DFT results

reaction Ru(chd)(CO)3* → Ru(CO)3* + chd* on Ru(0001) precovered with 7.5 H per nm², 1.59 nm² cell, chd: 1,3-cyclohexadiene | harmonic transition-state theory on rev-vdW-DF2 (remark: this method missed its lab check on clean surfaces' barriers; DFT didn't follow the whole path; may be too fast, as any rise to the separated fragments isn't counted) | log10 of the forward rate constant in s⁻¹ (200 °C): -2.3 | log10 of the forward rate constant in s⁻¹ (300 °C): 0.8 | log10 of the forward rate constant in s⁻¹ (400 °C): 2.9 | log10 of the reaction probability per collision from the gas (300 °C, if the layer doesn't block it): 0.0
MoO2Cl2(ads) → MoO2Cl(ads) + Cl(ads) on Mo(110) at a NH precoverage of 7.1 nm⁻², surface cell area 1.12 nm² | harmonic transition-state theory on optB88-vdW//rev-vdW-DF2 (remark: the same calculation in rev-vdW-DF2 missed its lab check on clean surfaces' barriers; the layer rearranges into a higher form than its reference, and a lower one may exist; an adsorbed state may be short-lived; it may split as it lands; the layer has a lower arrangement that the search missed; the search may have missed a lower arrangement of the layer; may be too fast, as any rise to the separated fragments isn't counted) | log10 of the forward rate constant in s⁻¹ (200 °C): 10.2 | log10 of the forward rate constant in s⁻¹ (300 °C): 10.7 | log10 of the forward rate constant in s⁻¹ (400 °C): 11.0
elementary step *RuF5 + *SiI3 → *RuF4 + *SiFI3 on the Ru–Si-terminated RuSi(110) surface (CsCl structure) | harmonic transition-state theory on rev-vdW-DF2 (remark: this method missed its lab check on barriers; only an estimate, as no saddle converged; further bonds break past the saddle) | log10 of the forward rate constant in s⁻¹ (200 °C, per site at unit coverages): 4.7 | log10 of the forward rate constant in s⁻¹ (300 °C, per site at unit coverages): 5.7 | log10 of the forward rate constant in s⁻¹ (400 °C, per site at unit coverages): 6.3 | log10 of the backward rate constant in s⁻¹ (300 °C, per site at unit coverages): 10.0
the reaction HCOOH* + Cl* → HCOO* + HCl* on Rh(211) | harmonic transition-state theory on optB88-vdW//rev-vdW-DF2 (remark: the same calculation in rev-vdW-DF2 missed its lab check on barriers; freeing the products takes more than this barrier; a reactant or product has no intact minimum) | log10 of the forward rate constant in s⁻¹ (200 °C, per site at unit coverages): 4.5 | log10 of the forward rate constant in s⁻¹ (300 °C, per site at unit coverages): 6.0 | log10 of the forward rate constant in s⁻¹ (400 °C, per site at unit coverages): 7.0